First-principles data

RPBE predicts that Zn diffusion along the coincidence interface of Mo(110) with β-Si3N4(0001) (matched at 15:2 surface cells, rotated by 19.5°, Si3N4 strained by 3.6% and 1.5%) (remark: the same calculation in r2SCAN missed its lab check; an idealized interface) has a relative energy of substitutional Zn, referenced to the most stable Zn state there of 0.00 eV, an excess energy of the Zn_Mo–V_Mo defect complex over the most favorable Zn state there of 0.76 eV and an excess energy of interstitial or interstitialcy Zn over the most favorable Zn state there of 0.68 eV.
r²SCAN predicts that bulk diffusion of Zn in Ir (remark: this method missed its lab check) has a relative energy of substitutional Zn, referenced to the most stable Zn state there of 0.00 eV and an excess energy of the Zn_Ir–V_Ir defect complex over the most favorable Zn state there of 1.63 eV.